DFT results

r2SCAN+rVV10 gives the (11-22) surface of Sc5Pb3 (space group P63/mcm) a workfunction of 3.73 eV. r²SCAN gives the (100) surface of Ba4ZnO (space group Cmcm) a workfunction of 2.26 eV. r2SCAN+rVV10 predicts that the (130) surface of SrBi2 (space group Cmcm) has a workfunction of 3.46 eV. r²SCAN predicts that a (100)-oriented surface of FeCoB (space group Fmmm) has a workfunction of 5.04 eV.